DFT results

Zr3Te (zirconium telluride) (I-4), Si in dilute solid solution
functional: r²SCAN
remark: it replaces Te; with a chemical potential of -2.31 eV for the replaced atom
heat of solution ΔH_sol from the pure element: -2.45 eV

SrGa2As2 (strontium gallium arsenide) (P2/m), (210) surface plane, Ga termination above 2 Ga, from the bulk band edges
functional: r²SCAN
ionization potential (IP): 3.4 eV

Pb2ZrTiO6 (R3m), Cu on Ti's site, in the growth that favours it most
functional: r2SCAN with HSE06 band edges
formation energy in the -1 charge state with the Fermi level at the valence band maximum: 2.91 eV
formation energy in the -2 charge state with the Fermi level at the valence band maximum: 4.39 eV
formation energy in the -3 charge state with the Fermi level at the valence band maximum: 6.94 eV

K2Cd(SeO3)2 (R-3m), O_i, at the allowed chemical potentials that minimize its formation energy
functional: r2SCAN with HSE06 band edges
remark: further charges may be stable
formation energy in the +1 charge state with the Fermi level at the valence band maximum: 2.05 eV
formation energy in the 0 charge state with the Fermi level at the valence band maximum: 2.83 eV
formation energy in the -1 charge state with the Fermi level at the valence band maximum: 4.60 eV
formation energy in the -2 charge state with the Fermi level at the valence band maximum: 8.51 eV

Co7Al12 (P-1), (001) surface, ending in Al over Al and Co and, on the other side, ending in 2 Al over Co
functional: r²SCAN
avg. surface energy γs: 2.06 J/m2
average isotropic surface stress (positive = tensile): 1.7 N/m

Mg6SeS5 (C2/m), Eu_Mg, crystallographic position 8j, x/a = 0.24, y/b = 0.33, z/c = 0.75
functional: HSE06
(1+/0) defect level above the top of the valence band: 1.18 eV
donor ionization energy (1+/0): 2.36 eV

pyrite-type MnTe2 (Pa-3)
functional: r2SCAN+rVV10
formation energy per atom: -0.4 eV per atom
lab value: formation enthalpy -30 kcal/mol (298 K)

ordered Mg0.5Zn0.5Se (I-42d), Ni_Mg
functional: r2SCAN+rVV10 with HSE06 band edges
PL FWHM (300 K, hole capture, initial charge -1): 0.27 eV

intermetallic WFe4Pt (F-43m), (110) surface plane, a half-occupied layer of Fe termination above WFe2Pt
functional: r²SCAN
work function φ: 4.2 eV

o-HfO2 (Pca21), Y_Hf–Ta_Hf complex
functional: r²SCAN
(1+/0) defect level above the top of the valence band: -0.12 eV
acceptor ionization energy (0/1-): 4.10 eV

Nb0.524Ta0.476Te2 (C2/m), random-alloy phase
functional: r2SCAN+rVV10
ΔE_mix: -1.4 meV/atom
Ω (regular solution model): -0.016 eV per shared site
density ρ: 8.09 g/cm3
relative volume deviation from Vegard's law: 0.1 %

fluorite CaF2, V_Ca–V_Ca complex
functional: HSE06
remark: the host may rearrange around v_Ca–v_Ca(0); the host may rearrange around v_Ca–v_Ca(-1)
acceptor ionization energy (0/1-): 1.55 eV
(0/1-) defect level below the bottom of the conduction band: 7.90 eV

ordered zinc-blende Si0.5Ge0.5, interstitial F (F_i) diffusion, 1+ charge state
functional: RPA+ on HSE06's orbitals
remark: At the lowest form or the saddle a carrier is only weakly bound, and spreads over much of the supercell; The program warned of gap_may_close; not checked against measurements
energy barrier for migration in three dimensions: 1.25 eV

intermetallic ErMgPd (P-62m), (11-20) surface plane, Mg termination above 2 Er
functional: r²SCAN
work function φ: 3.1 eV

Cs2PaF7 (cesium protactinium fluoride) (C2/c), (20-1) surface plane, F termination above F, from the bulk band edges
functional: r²SCAN
electron affinity χ: 4.0 eV

La9AlSn2 (P4/mmm), (001) surface, ending in 2 La over LaAl
functional: r²SCAN
work function φ: 3.1 eV